Calculated properties

formula, case, method, remark, log10 of the gas-surface reaction rate in s⁻¹ per free site at a reactant gas pressure of 1 Torr and 400 °C, log10 of the gas-surface reaction rate in s⁻¹ per free site at a reactant gas pressure of 1 Torr and 600 °C, log10 of the gas-surface reaction rate in s⁻¹ per free site at a reactant gas pressure of 1 Torr and 800 °C, log10 of the gas-surface reaction rate in s⁻¹ per free site at a reactant gas pressure of 1 Torr and 1000 °C, common logarithm of the rate constant in s⁻¹ for the adsorbed reactant to cross the barrier at 400 °C, common logarithm of the rate constant in s⁻¹ for the adsorbed reactant to cross the barrier at 600 °C
otherwise H-covered Si(001)-2×1 with rebonded SB steps, "reaction SiH4(g) → SiH3* + H* (dissociative adsorption) at the two atoms of the upper terrace's last dimer (bare Si and bare Si), 4.73 nm² cell", transition-state theory on HSE06-D3(BJ)//r2SCAN+rVV10, r2SCAN+rVV10 missed its lab check on barriers, 3.2, 3.1, 3.1, 3.2, 9.2, 9.6